Simulation summary

[r2SCAN-D4//ωB97X-D3(BJ)] gaseous Si(nBu)F3, name: butyltrifluorosilane (remark: not checked against measurements): vertical ionization energy = 10.76 eV, adiabatic ionization energy = 9.85 eV
[B2GP-PLYP-D3(BJ)//ωB97X-D3(BJ)] gaseous CrO2Br, name: bromodioxochromium (remark: not checked against measurements; the double hybrid and the other functionals disagree; spin-contaminated; an electronic state is unsure): vertical ionization energy = 13.56 eV
[PBE0-D3(BJ)//ωB97X-D3(BJ)] gaseous Ru(allyl)Cl(CO)3, name: (allyl)tricarbonylchlororuthenium (remark: not checked against measurements): vertical ionization energy = 9.11 eV, adiabatic ionization energy = 8.48 eV, adiabatic electron affinity (the anion is rearranged) = 1.25 eV, anion vertical detachment energy (the anion is rearranged) = 2.73 eV
[r2SCAN-D4//ωB97X-D3(BJ)] gaseous AsEt3, name: triethylarsine (remark: this method's mean absolute error is over its lab check's limit): vertical ionization energy = 8.17 eV
[ωB97M-V//ωB97X-D3(BJ)] gaseous ZrH2Cl2, name: dichlorodihydridozirconium (remark: not checked against measurements): vertical ionization energy = 11.26 eV, adiabatic ionization energy (the cation is rearranged) = 8.42 eV, vertical electron affinity = 1.10 eV, adiabatic electron affinity = 1.45 eV, anion vertical detachment energy = 1.71 eV
[r2SCAN-D4//ωB97X-D3(BJ)] gaseous Hf(OMe)4(NHMe2), name: (dimethylamine)tetramethoxohafnium (remark: not checked against measurements): vertical ionization energy = 8.16 eV
[PBE0-D3(BJ)//ωB97X-D3(BJ)] gaseous W(CO)(PH3), name: carbonyl(phosphine)tungsten (remark: not checked against measurements): vertical ionization energy = 6.71 eV, adiabatic ionization energy = 6.35 eV, vertical electron affinity = 1.09 eV, adiabatic electron affinity = 1.16 eV, anion vertical detachment energy = 1.22 eV
[r2SCAN-D4//ωB97X-D3(BJ)] gaseous B(PH3), name: (phosphine)boron (remark: not checked against measurements; a ground state's spin is unsure): vertical ionization energy = 7.41 eV, adiabatic ionization energy = 7.18 eV, vertical electron affinity = 0.59 eV, adiabatic electron affinity = 0.97 eV
[ωB97M-V//ωB97X-D3(BJ)] gaseous SiMe2(nBu), name: butyldimethylsilicon (remark: not checked against measurements): vertical ionization energy = 6.88 eV, adiabatic ionization energy = 5.59 eV, vertical electron affinity = 0.32 eV, anion vertical detachment energy = 1.53 eV
[B2GP-PLYP-D3(BJ)//ωB97X-D3(BJ)] gaseous Ir(OH)3, name: trihydroxoiridium (remark: not checked against measurements): vertical ionization energy = 8.87 eV, adiabatic ionization energy = 8.72 eV, vertical electron affinity = 0.29 eV, adiabatic electron affinity = 1.20 eV, anion vertical detachment energy = 2.27 eV
[B2GP-PLYP-D3(BJ)//ωB97X-D3(BJ)] gaseous C2F5CN, name: pentafluoropropionitrile: vertical ionization energy = 14.10 eV
[CCSD(T)//ωB97X-D3(BJ)] gaseous BCl(OH)2, name: chlorodihydroxyborane (remark: not checked against measurements): vertical ionization energy = 12.15 eV, adiabatic ionization energy = 11.46 eV
[CCSD(T)//ωB97X-D3(BJ)] gaseous PI2, name: phosphorus diiodide (remark: not checked against measurements): vertical ionization energy = 8.06 eV, adiabatic ionization energy = 8.07 eV, vertical electron affinity = 1.91 eV, adiabatic electron affinity = 2.11 eV, anion vertical detachment energy = 2.10 eV
[ωB97M-V//ωB97X-D3(BJ)] gaseous GeCl2(NMe3), name: dichloro(trimethylamine)germanium (remark: not checked against measurements): vertical ionization energy = 8.84 eV, adiabatic ionization energy = 8.22 eV, adiabatic electron affinity (the anion is in loosely held pieces) = 0.49 eV, anion vertical detachment energy (the anion is in loosely held pieces) = 1.79 eV
[ωB97M-V//ωB97X-D3(BJ)] gaseous VS, name: vanadium monosulfide (remark: not checked against measurements; spin-contaminated): vertical ionization energy = 7.57 eV, adiabatic ionization energy = 7.55 eV, vertical electron affinity = 1.30 eV
[PBE0-D3(BJ)//ωB97X-D3(BJ)] gaseous ScCl2(NHMe), name: dichloro(methylamido)scandium (remark: not checked against measurements): vertical ionization energy = 9.29 eV, adiabatic ionization energy = 8.58 eV, vertical electron affinity = 0.88 eV, adiabatic electron affinity = 1.09 eV, anion vertical detachment energy = 1.30 eV